Simulation summary

According to DFT-HSE06, YAlH₆ [R3̄m, no. 166] has an atomic volume of 8.4 A^3/atom.
At the r²SCAN+U+rVV10 level, Rb₂V₂HCl₅ [Amm2, no. 38] shows an atomic volume of 23.9 A^3/atom.
According to DFT-r2SCAN, KMn₂FeS₄ [P2/c, no. 13] has an atomic volume of 25.7 A^3/atom.
According to DFT-r2SCAN, BaThSe₃ [Pnma, no. 62] has an atomic volume of 30.9 A^3/atom.
At the DFT-r2SCAN level, Ba2Pb2Pa2O11 [Amm2] shows an atomic volume of 18.3 A^3/atom.
According to DFT-r2SCAN, CsScI3 [P63/mmc] has an atomic volume of 41.2 A^3/atom.
At the DFT-r2SCAN level, NaMo₂O₄ [P1̄, no. 2] shows an atomic volume of 12.0 A^3/atom.
At the DFT-r2SCAN level, Ca₂MnGaO₅ [Ima2, no. 46] shows an atomic volume of 12.2 A^3/atom.
According to DFT-r2SCAN, Cu5BSe4 [I-42m] has an atomic volume of 16.5 A^3/atom.
At the r²SCAN+U+rVV10 level, NaTiCl₃ [Fddd, no. 70] shows an atomic volume of 23.7 A^3/atom.
At the r²SCAN+D4 level, Sb2PoTe2 [R-3m] shows an atomic volume of 33.8 A^3/atom.
At the r²SCAN+rVV10 level, TaTcO₄Cl₄ [Cmm2, no. 35] shows an atomic volume of 20.6 A^3/atom.